First-principles data

According to ωB97M-V/C-PCM//B3LYP-D4, the reaction between Si(OH)(CH3)3 and H3PO4 in aqueous solution giving Si(CH3)3(OP(O)(OH)2) and H2O (undissociated molecules at 1 mol/L in pure water, no explicit solvent) (remark: checked against only a few measurements) has a ΔrG(25 °C) of -7.2 kJ mol⁻¹.
According to LC-ωPBE-D3(BJ)/SMD//B3LYP-D4, the reaction of H3PO4(aq) with the low-k SiOCH model cluster Si(OSiH3)2(CH3)-OSiH3 that cleaves the Si–O bond (3 further explicit waters, etchant at 1 mol/L, an alternative to the lowest path found, direct path with no adduct) (remark: this method missed its lab check) has an overall free-energy barrier ΔG‡ (25 °C, largest climb from the reactants or any earlier minimum) of 92.5 kJ mol⁻¹.
According to LDA, perovskite SrTiO3 with 1 Ba for Sr in 4 formula units ((111) film at +2% biaxial strain, space group Pm, pseudocubic axes a ≤ b ≤ c) (remark: the same calculation in r2SCAN+rVV10 missed its lab check; for one orientation of the dopants; the cell is polar, so this may be a frozen ferroelectric's response; its symmetry isn't settled; r2SCAN+rVV10 missed a lab check of how strain shifts anatase's soft mode; omits the quantum motion that keeps real SrTiO3 non-polar) has a soft-mode frequency (E ∥ a) of 118 cm⁻¹, a soft-mode wavenumber along b of 80 cm⁻¹, a soft TO mode frequency for E ∥ c of 80 cm⁻¹, a soft-mode fraction of the ionic dielectric tensor component ε_ion,aa of 0.15, a b-axis soft-mode contribution normalized to the b-axis ionic dielectric constant of 0.46 and a c-axis soft-mode contribution normalized to the c-axis ionic dielectric constant of 0.46.
According to binary-encounter-Bethe (BEB) theory on Hartree-Fock orbitals with an ωB97M-V threshold, gaseous GaCl2I (name: dichloroiodogallium) (remark: not checked against measurements) has an electron-impact ionization rate constant (Maxwellian EEDF, Te = 2 eV) of 3.4e-16 m³/s, an electron-impact ionization rate constant (Maxwellian EEDF, Te = 3 eV) of 3e-15 m³/s, an electron-impact ionization rate constant (Maxwellian EEDF, Te = 5 eV) of 2e-14 m³/s and an electron-impact ionization rate constant (Maxwellian EEDF, Te = 10 eV) of 1e-13 m³/s.
At the r2SCAN-D4//PBE0-D3(BJ) level, the gas-phase reaction Si2H6 + HF → SiH2(SiH3)F + H2 (remark: not checked against measurements; the barrier from the reactants' complex may be much higher) shows a single-step enthalpy barrier at 298 K from separated reactants of 113.2 kJ mol⁻¹.
According to rev-vdW-DF2, NH3 adsorbed on Al/Rh-terminated RhAl(110) (1.01 nm² cell) (remark: not checked against measurements; at best metastable in rev-vdW-DF2) has an average E_ads at 5.9 adsorbates/nm², negative for exothermic adsorption of -0.52 eV.
At the a collision-limit estimate on CCSD(T)//PBE0-D3(BJ) level, the gas-phase reaction WO(NMe2)4 → WO(NMe2)3 + NMe2 (remark: not checked against measurements) shows a log10 k∞ (s⁻¹), upper bound, 200 °C of -4.8, a log10 k∞ (s⁻¹), upper bound, 300 °C of -0.4 and a log10 k∞ (s⁻¹), upper bound, 400 °C of 2.6.
According to CCSD(T)//ωB97X-D3(BJ), the gas-phase oxidative addition Rh(acac) + SiH4 → RhH(SiH3)(acac) (acac: acetylacetonate) (remark: the same calculation in ωB97M-V missed its lab check on transition metals' reaction enthalpies; a ground state's spin is unsure; the bond is only partly broken in the product) has an enthalpy change of the reaction at 298 K of -228.8 kJ mol⁻¹.
At the HSE06-D3(BJ)//r2SCAN+rVV10 level, the reaction N-H* + Mo(NMe2)4 → N-Mo(NMe2)3* + HNMe2 (Mo(NMe2)4 = tetrakis(dimethylamido)molybdenum) at a full inhibitor layer of acetic acid (bound by AcOH + NH2* → C2H3O2* + NH3; 4.3 per nm²) on amorphous Si3N4 with 4.3 NH2 and 4.3 NH per 100 Å² of surface (1.16 nm² cell) (remark: not checked against measurements; its edge-sharing tetrahedra may be unusually reactive; one patch of a glass that a learned potential made; the slab has a lower form) shows an ETS − E(separated reactants) of 1.45 eV, a ΔE‡ (from the adsorbed state) of 2.19 eV and a shift of the transition-state energy by the inhibitor, inhibited less uninhibited surface, each at its best site of 1.65 eV.
At the r2SCAN ΔSCF on r2SCAN+rVV10 geometries level, a C atom (in C10H23MoN3; bonded to 3 H and N) of the adsorbed product of the step O-Mo(NtBu)2(NMe2)* + O → O-Mo(NtBu)2(NMeCH2)* + OH (earlier: Mo(NtBu)2(NMe2)2 binds at O-H and loses NMe2 as HNMe2) on low-cristobalite SiO2 (101) facet terminated by single silanols at 4.9/nm² (coverage 0.61 per nm²) (remark: not checked against measurements; the product may have lower forms) shows a core-level C 1s binding-energy shift (relative to C bonded to 3 H and N in gaseous Mo(NtBu)2(NMe2)2) of 1.03 eV, an initial-state part of the C 1s shift (relative to C bonded to 3 H and N in gaseous Mo(NtBu)2(NMe2)2) of 1.56 eV and a final-state (screening) part of the C 1s shift (relative to C bonded to 3 H and N in gaseous Mo(NtBu)2(NMe2)2) of -0.53 eV.
At the HSE06 on r2SCAN geometries level, an O atom (bonded to 2 In, 1 Ga and 1 Zn; 3.58 Å from the defect) at interstitial H (charge -1; as a hydroxyl; nearest metals Ga at 2.4 Å, Zn at 2.6 Å, In at 2.8 Å, Zn at 3.3 Å and Zn at 3.4 Å) in low-density amorphous InGaZnO4 (4.75 g/cm³) (remark: such values missed their lab check; a learned potential made the glass; metals trap two of the electrons, and in HSE06 such forms are almost never as stable as charge +1; includes a lasting rearrangement of the glass; the sign means little, as η is near 1) shows a ¹⁷O C_Q of -2.37 MHz.
According to HSE06 on r2SCAN geometries, an In atom (bonded to 6 O at 2.12 to 2.31 Å) in a-InGaO (In:Ga = 3:1) (defect-free, quenched sample 1) (remark: such values missed their lab check, which had only other elements; a learned potential made the glass) has an indium-115 quadrupolar coupling C_Q of -104 MHz.
According to PBE0-D3(BJ), the gas-phase reaction SnMe3(tBu) → SnHMe3 + Me2C=CH2 (remark: not checked against measurements) has a reaction enthalpy ΔHr at T = 298 K of 91.8 kJ mol⁻¹ and an entropy change of the reaction at 298 K and 1 bar of 173 J/(mol K).
At the r2SCAN+rVV10 level, free-standing SnO2(110) (α-PbO2-type parent phase, Pbcn, No. 60, thickness of 3 cation layers) (indexed on a 4.7 × 5.7 × 5.2 Å cell, bare) (remark: not checked against measurements; the k-mesh can miss a band edge) shows an average ionization potential of the two surfaces of 7.48 eV, an EA (average of both surfaces) of 5.74 eV and a computed Eg (counting any surface states) of 1.74 eV.
At the r2SCAN+rVV10 level, HF on the unpassivated, W-terminated (0001) surface of WC (coverage 1.14 per nm², intact) shows a net Bader charge of the adsorbate of -0.12 e and a change in work function on adsorption (ΔΦ) of -0.03 eV.
According to transition-state theory on r2SCAN+rVV10, the reaction SiH3Me → SiH2Me* + H* (SiH3Me = methylsilane) on H-terminated Ge(100)-(2×1), one H per surface dimer atom (1.28 nm² cell, gas at 10 Pa) (remark: this method missed its lab check on sticking probabilities; the product can fall back, so it assumes a further step that takes 1 s; with estimated vibrations) has a log10 of the net rate per site in s⁻¹ at 150 °C, for this reaction in the absence of competing ones of -18.0, a log10 of the net rate per site in s⁻¹ at 250 °C, for this reaction in the absence of competing ones of -14.2, a log10 of the net rate per site in s⁻¹ at 350 °C, for this reaction in the absence of competing ones of -11.6 and a log10 of the net rate per site in s⁻¹ at 450 °C, for this reaction in the absence of competing ones of -10.2.
According to r2SCAN, SiGe:Al (F-43m, [Al] = 1.5×10²¹ cm⁻³, 6.25% of the Ge sublattice) (ordered alloy, periodic array of neutral dopants, at the undoped r2SCAN lattice, no spin-orbit coupling) (remark: not checked against measurements) has an EV − EF (undoped host with the same number of holes in jellium) of 0.448 eV.
According to ωB97M-V/SMD//B3LYP-D4, the aqueous oxidation of the Si-Sb bond of SiH2(OH)-SbH2 (a cluster model of antimony-doped silicon) by H2O2 (3 further explicit waters, etchant at 1 mol/L, multistep oxidation) (remark: this method missed its lab check) has an electronic part (gas phase) of the Gibbs activation barrier at 25 °C of 2.8 kJ mol⁻¹, a solvation contribution to the Gibbs free energy of activation (implicit solvent, 25 °C) of 32.4 kJ mol⁻¹, a ZPE correction to the activation free energy at 25 °C of -1.2 kJ mol⁻¹, a thermal correction to ΔH‡ at 25 °C (ZPE not included) of -1.7 kJ mol⁻¹ and an entropic component of the activation free energy (−TΔS, 25 °C) of 53.3 kJ mol⁻¹.
At the PBEsol ΔSCF on r2SCAN+rVV10 geometries level, an N atom (in C8H25MoN4; bonded to 2 C and Mo; one of 2 alike) of reacted Mo(NMe2)4 (turned into C8H25MoN4 (with H from the slab, on O)) on amorphous Al2O3 with a surface OH density of 7.2 nm⁻² (coverage 0.90 per nm²) (remark: not checked against measurements; one small patch, and a learned potential made the glass; the surface is metastable, as it has a lower form; other products may be lower) shows a core-level N 1s binding-energy shift (relative to N bonded to 2 C and Mo in gaseous Mo(NMe2)4) of 0.78 eV.
According to PBEsol, wurtzite-type ZnO with magnesium substituted on 66.7% of the cation sites ((0001) film at 0% biaxial strain, one quasi-random Mg32Zn16O48 cell) (remark: not checked against measurements) has a c-axis longitudinal speed of sound under open-circuit conditions of 7.15 km s⁻¹.
At the r2SCAN + a Boltzmann size-effect model level, AsCu2 (P4/nmm) ((101) top surface, current in that plane and perpendicular to [010], single crystal with fully diffuse surfaces) (remark: not checked against measurements; its bulk resistivity comes from a calculation that missed its lab check) shows a resistivity of a 5 nm wide square wire at 295 K of 39.8 uOhm cm, a resistivity of a 10 nm wide square wire at 295 K of 27.8 uOhm cm and a resistivity of a 20 nm wide square wire at 295 K of 21.6 uOhm cm.
At the transition-state theory on HSE06-D3(BJ)//r2SCAN+rVV10 level, the reaction [C5H5N]H* + Ru(EtCp)2 → [C5H5N]Ru(EtCp)* + EtCpH (Ru(EtCp)2 = bis(ethylcyclopentadienyl)ruthenium) at a full inhibitor layer of pyridine (bound by pyridine + H* → C5H6N*; 1.4 per nm²), less one molecule per cell, on OH-terminated amorphous TiO2 (4.1 OH nm⁻²) (1.46 nm² cell, gas at 10 Pa) (remark: not checked against measurements; one patch of a glass that a learned potential made; with estimated vibrations) shows a log10 of the rate constant from the adsorbed state in s⁻¹ at 250 °C of -8.4.
According to optB88-vdW//rev-vdW-DF2, the reaction SiFCH3* → CH3* + SiF* on Si-terminated TaSi2(10-12) (remark: the same calculation in rev-vdW-DF2 missed its lab check; the barrier may be too low, as DFT didn't follow the whole path) has an intrinsic activation energy of the surface step, from the adsorbed reactant of 0.97 eV.
At the r2SCAN with a full core hole level, an O atom (neighbours Zn at 1.96 Å (which has 4 O), Zn at 1.99 Å (4 O), In at 2.15 Å (6 O), In at 2.16 Å (6 O)) in a-InGaZnO (In:Ga:Zn = 2:1:1) (defect-free, quenched sample 4, rearranged to a lower form, 1 eV broadening, energy scale calibrated to ZnO's measured peak) (remark: not checked against measurements; a learned potential made the glass) shows an O K-edge absorption cross section at the 1st of 4 peaks of 0.93 Mb, an oxygen K-edge photoabsorption cross section at peak 2 of 4 of 0.93 Mb, an O K-edge XANES peak cross-section (peak 3 of 4) of 0.82 Mb and an O K-edge XAS intensity at the top of peak 4 of 4 (as a cross section) of 0.33 Mb.
At the r2SCAN+rVV10 on r2SCAN geometries level, an extra Cu atom in amorphous La2Hf2O7 (charge 0, mean over cells' lowest sites) (remark: not checked against measurements; a learned potential made the glass; charge or spin leaves the guest in some cells) shows an incorporation energy with respect to bulk Cu of 2.22 eV and a solution energy (atomic Cu reference) of -1.91 eV.
At the r2SCAN-D4/SMD//B3LYP-D4 with 12 explicit outer waters level, [Ca(H2O)8]²⁺ + C2H4NO2⁻ = [Ca(C2H4NO2)(H2O)5]⁺ + 3 H2O (aqueous) (ligand, in any protonation state: glycinate) (remark: the same calculation in ωB97M-V/SMD missed its lab check; the method's mean absolute error on like measurements is 1.9 log units) shows a log K for binding at 25 °C of 1.2.
According to rev-vdW-DF2, H2O adsorbed on the Mo(110)(2×1)-O surface with O in threefold hollows at 1/2 ML (coverage 0.89 per nm², intact) (remark: not checked against measurements) has an E_ads (negative for stable adsorption) of -0.67 eV.
At the optB88-vdW//rev-vdW-DF2 level, CH3CH on Si-terminated NiSi2(111) (remark: the same calculation in rev-vdW-DF2 missed its lab check) shows an E_form using CH4 gas and H2 gas as references of 1.65 eV.
At the ωB97M-V/SMD//B3LYP-D4 with no outer waters level, aqueous-phase [Cu(C3H3O4)(H2O)2] (distorted T-shaped, singlet, ligand bound by 1 carboxyl O, protonated at carboxyl O; ligand, in any protonation state: malonate) shows an orbital energy of the HOMO of -8.706 eV, an ε_LUMO (orbital may be diffuse) of 0.558 eV, a continuum-model energy of solvation of -109.9 kJ mol⁻¹ and a magnitude of the dipole moment of 15.91 D.
At the ωB97M-V without VV10//ωB97X-D3(BJ) level, gaseous W(iPr)F5 (name: pentafluoro(isopropyl)tungsten) (remark: not checked against measurements) shows an orientationally averaged static electronic polarizability of 12.7 Å³.
According to ωB97M(2)//PBE0-D3(BJ), the gas-phase reaction OCHNCO → NHCO + CO (remark: the same calculation in ωB97M-V missed its lab check on main-group barriers) has a one-step enthalpy of activation, 298 K of 227.6 kJ mol⁻¹.
According to RPBE//rev-vdW-DF2, the reaction Si(CH3)3* → Si(CH3)2* + CH3* on Ru(0001) has an intrinsic activation energy of the surface step, from the adsorbed reactant of 0.22 eV.